compound & case & functional & remark & result \\
\hline
gaseous Co2(CO)8 & name: dicobalt octacarbonyl & ωB97X-D3(BJ) & - & zero point energy (ZPE) 1.866 eV \\
amorphous Si3N4 with 4.3 NH2 and 4.3 NH per nm² & reaction N-H* + MoO2Cl2 → N-MoO2Cl* + HCl at a full inhibitor layer of acetylacetone (enol) (bound by Hacac + NH2* → C5H7O2* + NH3; 3.4 per nm²), 1.16 nm² cell & HSE06-D3(BJ)//r2SCAN+rVV10 & not checked against measurements; from a constrained structure, not a true saddle; its edge-sharing tetrahedra may be unusually reactive; one patch of a glass that a learned potential made; the slab has a lower form & E$_{TS}$ − E(separated reactants) 2.91 eV; energy barrier with respect to the adsorbed state 3.91 eV \\
clean (100)-oriented TiN surface & reaction Ru(tmm)(CO)3 → Ru(tmm)(CO)2* + CO* (Ru(tmm)(CO)3 = tricarbonyl(trimethylenemethane)ruthenium) at a full inhibitor layer of pivalic acid (bound by tBuCOOH → C5H9O2* + ½ H2; 3.9 per nm²), 1.78 nm² cell & r2SCAN+rVV10 & not checked against measurements; from a constrained structure, not a true saddle; the reference layer relaxed to a lower form & E$_{TS}$ − E(separated reactants) 5.45 eV; TS energy on the inhibited surface relative to that on the uninhibited surface, each at its best site 6.22 eV \\
bare a-Al$_{2}$O$_{3}$ surface & Cl atom (bonded to Al, and to Al of the surface) of intact adsorbed AlMe2Cl, coverage 0.90 per nm² & r2SCAN+rVV10 & one small patch, and a learned potential made the glass; at best metastable, as a reacted form is lower & Cl–Al bond length 2.41 Å; Cl–Al bond length to the surface 2.25 Å; vertical distance above the highest heavy atom of the adsorbate-free surface 2.0 Å \\
Mn single atom on pristine 1H-phase WS$_{2}$ monolayer, free-standing & - & RPBE on r2SCAN+rVV10 geometries & the same calculation in r2SCAN+rVV10 missed its lab check & E$_{sheet}$ + E$_{free}$ atom − E$_{sheet}$+atom at the most stable site -0.05 eV; energy of the transition state for crossing the sheet, with the free atom as zero 2.54 eV \\
zinc blende SiGe & B$_\text{Ge}$–v$_\text{Si}$ pair, an ordered alloy, net spin 2 μB at charge -1 and 1 μB at charge -2 & HISS + one-dimensional multiphonon theory with HSE06 coupling & the spin is unsure; the pair isn't bound at some charges; from an extrapolated curve; such values missed their lab check badly, and real capture can be far faster & direct non-radiative multiphonon capture cross-section for electrons at room temperature, defect initially in charge state -1 1.4e-16 cm² \\
gaseous CoCl2(OH) & name: dichloro(hydroxo)cobalt & binary-encounter-Bethe (BEB) theory on Hartree-Fock orbitals with an ωB97M-V threshold & not checked against measurements; Hartree-Fock's electronic state may differ from DFT's & total electron-impact ionization cross section at 12 eV 0.0494 Å²; total electron-impact ionization cross section at 15 eV 0.810 Å²; total electron-impact ionization cross section at 20 eV 3.13 Å²; total electron-impact ionization cross section at 30 eV 6.33 Å²; total electron-impact ionization cross section at 50 eV 9.22 Å²; total electron-impact ionization cross section at 70 eV 9.98 Å² \\
monoclinic HfO$_{2}$($\bar{1}$11) hydroxylated to 2.3 bridged and 2.3 terminal OH groups/nm² & N atom (in C10H24MoN3; bonded to C and Mo) of the adsorbed product of the step O-H* + Mo(NtBu)2(NMe2)2 → O-Mo(NtBu)2(NMe2)* + HNMe2, coverage 0.76 per nm² & PBEsol ΔSCF on r2SCAN+rVV10 geometries & not checked against measurements; the product may have lower forms & core-level N 1s binding-energy shift (relative to N bonded to C and Mo in gaseous Mo(NtBu)2(NMe2)2) 0.49 eV \\